DFT results

| crystal | symmetry | method | result | experimental value |
|---|---|---|---|---|
| Nb2C | Pnma | r2SCAN | mass density 7.78 g/cm^3; energy above the convex hull of competing phases -78 meV per atom; E<sub>coh</sub> per atom 7.42 eV per atom; electronic DOS g(E<sub>F</sub>) 0.20 per eV per atom | Nb2C (hexagonal, P63/mmc): cohesive energy 8.1 eV per atom (atomization energy from thermochemical data at 298 K); Nb2C (phase not stated): density 7.85 g/cm³ (X-ray) |
| Sb<sub>3</sub>O<sub>4</sub>F | P2/c | r²SCAN+rVV10 | mass density 5.85 g/cm^3; energy above the convex hull of competing phases 9 meV per atom; E<sub>coh</sub> per atom 4.21 eV per atom | - |